Computed values

Q: What does HSE06 ΔSCF on r2SCAN+rVV10 geometries give for a C atom (bonded to O and 2 C; one of 4 alike) of gaseous bis(acetylacetonato)tin (Sn(acac)2) (single molecule in vacuum)?
A: The C 1s binding energy (referenced to the vacuum level, calibrated to one measured line) is 292.48 eV and the XPS chemical shift of C 1s vs. C bonded to 4 H in CH4(g) is 1.64 eV.

Q: What does transition-state theory on optB88-vdW//r2SCAN+rVV10 give for the reaction [C4H12NSi]* + Zr(NMe2)4 → NMe2* + [C4H12NSi]Zr(NMe2)3* (Zr(NMe2)4 = tetrakis(dimethylamido)zirconium) at a full inhibitor layer of bis(dimethylamino)dimethylsilane (bound by SiMe2(NMe2)2 → SiC4H12N* + C2H6N*; 1.1 per nm²) on clean TiN(100) (at a gas pressure of 10 Pa, in a 1.78 nm² simulation cell) (remark: not checked against measurements; a higher saddle may lie on the way; from a constrained structure, not a true saddle; with estimated vibrations)?
A: The Arrhenius activation energy of the reaction from the adsorbed state at 250 °C is 2.91 eV, the log10 of the rate constant from the adsorbed state in s⁻¹ at 250 °C is -20.6 and the log10 of the site-normalised forward rate (s⁻¹) at 250 °C, reverse step neglected is -26.7.

Task: estimate the r2SCAN ΔSCF on r2SCAN+rVV10 geometries result for a surface Al atom (bonded to 6 Ru and 4 Al, and to Cl of the adsorbate; 0.1 Å below the adsorbate-free surface's top heavy atom) beside reacted TaCl5 (split into Cl4Ta (on Al and Ru) and Cl (on Al and Ru)) on clean RuAl(110) (surface concentration Γ = 1.00 nm⁻²) (remark: its lab check passed, but had no case like this; other products may be lower).
Answer: XPS chemical shift of Al 2p3/2 from the substrate component 0.77 eV, initial-state part of BE(Al 2p3/2) − BE(substrate Al 2p3/2) 0.90 eV and final-state relaxation term in BE(Al 2p3/2) − BE(substrate Al 2p3/2) -0.13 eV

Q: What does ωB97X-D3(BJ) give for gaseous InMe(NMe2)2⁺ (doublet, cation of: bis(dimethylamido)(methyl)indium)?
A: The zero-point energy is 5.416 eV.

Task: estimate the r2SCAN ΔSCF on r2SCAN+rVV10 geometries result for a C atom (bonded to 3 H and C) of intact adsorbed BuSH on hydroxylated m-HfO2(-111) slab with 2.3 singly coordinated and 2.3 bridge-bonded OH groups per nm² of surface (surface concentration Γ = 0.76 nm⁻²) (remark: not checked against measurements).
Answer: core-level C 1s binding-energy shift (relative to C bonded to 3 H and C in gaseous BuSH) -1.03 eV, initial-state part of the C 1s shift (relative to C bonded to 3 H and C in gaseous BuSH) -0.02 eV and final-state (screening) part of the C 1s shift (relative to C bonded to 3 H and C in gaseous BuSH) -1.01 eV

Q: What does r2SCAN + Kubo-Greenwood on PBEsol geometries give for randomly distributed P_Si substitutional defects in Ni1 Si1 (Pnma) (mean over directions with stationary atoms, defect-to-lattice-site ratio 12.0:100, or 24% of the silicon positions) (remark: not checked against measurements)?
A: The electrical resistivity in the T → 0 limit is 26.2 μΩ cm and the residual electrical resistivity normalized by defect concentration is 2.2 μΩ cm per % of sites.

Q: What does PBE0-D3(BJ) give for gaseous Zr(NEtMe)4?
A: The permanent dipole moment is 0.12 D, the ε_HOMO is -5.66 eV, the calculated HOMO–LUMO gap is 5.41 eV, the ZPE is 1151.9 kJ/mol, the S° at T = 298 K is 717 J/(mol K) and the strongest IR band position (harmonic) is 2959 cm⁻¹.

Task: estimate the DFT (PBEsol) result for polar orthorhombic (Pca21) Hf0.5Zr0.5O2 with Si on 6.25% of the cation sites ((111)-oriented film at -1% epitaxial strain, biaxial, one Hf15Zr15Si2O64 special quasirandom structure, uniform switching through the t-phase) (remark: not checked against measurements; the tetragonal structure is distorted).
Answer: polarization reversal barrier 22.7 meV per formula unit, E_reversed − E_initial (dopants fixed in place) 10.9 meV per formula unit and spontaneous polarisation along c, taken as half the switched charge 43.2 μC/cm2

Q: What does rev-vdW-DF2 give for the reaction Ru(C6H6)(chd)* → Ru(cyclo[CCHCHCHCHCH])(chd)* + H* on Ru(0001) precovered with 2.5 CN per nm² (1.59 nm² cell, chd: 1,3-cyclohexadiene) (remark: this method missed its lab check on clean surfaces' barriers; any barrier to entering the layer is left out)?
A: The transition-state energy relative to the gas-phase reactant is -1.33 eV.

Q: What does DFT (r2SCAN) give for CoSi2 (Fm-3m) (fluorite-type structure, in uniaxial strain normal to (100), lateral lattice held)?
A: The longitudinal stiffness coefficient in the linear elastic regime is 267 GPa.

Q: What does harmonic transition-state theory on r2SCAN+rVV10//rev-vdW-DF2 give for SiBr3Cl(ads) → SiBr2Cl(ads) + Br(ads) on TiSi(210) (Si termination, b < c < a setting) (remark: the same calculation in rev-vdW-DF2 missed its lab check on barriers; the saddle is mainly another motion than the bond's breaking)?
A: The log10 of the rate constant of the forward reaction in s⁻¹ at 200 °C is 10.0, the log10 of the rate constant of the forward reaction in s⁻¹ at 300 °C is 10.5, the log10 of the rate constant of the forward reaction in s⁻¹ at 400 °C is 10.8, the log10 kb (s⁻¹ per site, unit coverages) at 300 °C is -6.3 and the log10 γ at 300 °C, γ = reaction probability per gas-surface collision is -0.5.

Task: estimate the B3LYP-D4/C-PCM with no outer waters result for aqueous-phase [CdF(OH)(H2O)3] (distorted trigonal bipyramidal, singlet) (remark: a structure keeps a stray imaginary mode).
Answer: r(Cd–F) 2.117 angstrom, bond distance between cadmium and the hydroxyl oxygen 2.119 angstrom, r_min(Cd–O_water) 2.391 angstrom and longest Cd–OH2 bond length 2.448 angstrom

Task: estimate the transition-state theory on ωB97M-V//r2SCAN+rVV10 with a CCSD(T) cluster correction result for the etch step (*Si)Ge(OH)3 → *Si(OH) + Ge(OH)2(g) (Ge(OH)2 leaving) on Si(111):H with one H per top Si (lateral cell area of 1.15 nm²) (remark: r2SCAN+rVV10 missed its lab check on barriers).
Answer: lg(k/s⁻¹) for passage over the barrier at 25 °C -8.3, lg(k/s⁻¹) for passage over the barrier at 250 °C 0.6 and lg(k/s⁻¹) for passage over the barrier at 600 °C 5.3

Task: estimate the PBEsol + Boltzmann transport result for Al2O3/Rh(110) interface with fcc Rh and a thin melt-quenched Al2O3 layer (49×10¹⁸ atoms/m² layer, arithmetic mean of 2 samples, lateral supercell area 123 Å²) (remark: the same calculation in r2SCAN missed its lab check; a learned potential made the layer).
Answer: 1 − p, with p the Fuchs specularity parameter (0 for specular reflection) 0.736, resistivity size-effect coefficient per surface, Δρ × t, thick-film limit, average over current directions 4.42 μΩ cm nm, (ρ − ρ_bulk)·d per surface of a thick film, current parallel to [1-10] 3.39 μΩ cm nm and (ρ − ρ_bulk)·d per surface of a thick film, current parallel to [001] 5.44 μΩ cm nm

Task: estimate the vdW-DF2 result for adsorbed BCl3 on bare Cu(100) (adsorbed as the whole molecule, 0.99 per square nanometre) (remark: the same calculation in r2SCAN+rVV10 missed its lab check).
Answer: binding energy to the surface (negative if bound) 0.07 eV

Q: What does ωB97X-D3(BJ) give for gaseous S2F10⁻ (doublet, anion of: disulfur decafluoride)?
A: The zero-point energy is 0.795 eV.

Q: What does r2SCAN+rVV10 give for the reaction HfCp(NMe2)3 → C11H22HfN3* + H* (by C-H scission; HfCp(NMe2)3 = (cyclopentadienyl)tris(dimethylamido)hafnium) at a full inhibitor layer of 1,2,4-triazole (bound by triazole → C2H3N3*; 2.7 per nm²) on clean W(110) surface (lateral cell area: 1.48 nm²) (remark: not checked against measurements)?
A: The transition-state energy relative to the separated reactants is -0.39 eV, the ETS − EIS, with the adsorbed state as initial state (IS) is 0.82 eV and the shift of the transition-state energy by the inhibitor, inhibited less uninhibited surface, each at its best site is 2.83 eV.

Q: What does PBE0-D3(BJ)//ωB97X-D3(BJ) give for the gas-phase dissociative ionization e⁻ + Si(O)MeF → SiMeF + O⁺ + 2 e⁻ (remark: not checked against measurements)?
A: The minimum energy thermochemically required for the reaction at 0 K is 19.94 eV.

Q: What does DD-RSH-CAM give for substitutional C on the Si site in zircon-type HfSiO4 (remark: this charge state isn't settled)?
A: The nearest-neighbor C-O distance (charge state +2) is 1.24 angstrom, the C dopant offset from the lattice site at q = +2 is 0.52 angstrom, the nearest-neighbor C-O distance (charge state +1) is 1.27 angstrom, the C dopant offset from the lattice site at q = +1 is 0.61 angstrom, the nearest-neighbor C-O distance (charge state 0) is 1.40 angstrom and the C dopant offset from the lattice site at q = 0 is 0.00 angstrom.

Q: What does hybrid DFT (HSE06) give for interstitial W in α-SnO (P4/nmm)?
A: The nearest-neighbor W-O distance (charge state +1) is 1.96 angstrom and the nearest-neighbor W-O distance (charge state 0) is 1.97 angstrom.

Q: What does scalar-relativistic CCSD(T) give for an isolated In⁰–Sn⁰ atom pair (lowest-energy state found, zero impact parameter, as a function of c.m. collision energy) (remark: not checked against measurements; less sure, as one determinant describes the pair poorly)?
A: The distance of closest approach at 300 eV is 0.989 angstrom.

Task: estimate the CCSD(T)//ωB97X-D3(BJ) result for the gas-phase dissociative ionization e⁻ + EtCp → C7H8 (SMILES CCC1=CC=C[C]1) + H⁺ + 2 e⁻ (parent molecule: ethylcyclopentadienyl radical) (remark: not checked against measurements).
Answer: minimum energy thermochemically required for the reaction at 0 K 18.45 eV

Task: estimate the DFT (r2SCAN) result for a Ga atom (bonded to 5 O; 3.14 Å from the defect) at interstitial H (charge +1; as a hydroxyl; nearest metals Ga at 2.4 Å, Zn at 2.6 Å, Ga at 2.6 Å, In at 2.7 Å and In at 2.7 Å) in amorphous InGaZnO4 quenched at 270 K/ps (remark: such values missed their lab check; a learned potential made the glass).
Answer: C_Q (e²qQ/h) of ⁷¹Ga 16.5 MHz and asymmetry ηQ of the quadrupole coupling tensor 0.89

Q: What does ωB97M-V/C-PCM//B3LYP-D4 give for the aqueous cleavage of the Si-O bond of Si(OH)2-O in the ring Si(OH)2O(Si(OH)2O)3 (a cluster model of SiO2) by HF (3 further explicit waters, etchant at 1 mol/L, an alternative to the lowest path found, associative path) (remark: this method missed its lab check)?
A: The overall free-energy barrier ΔG‡ (25 °C, largest climb from the reactants or any earlier minimum) is 66.2 kJ/mol.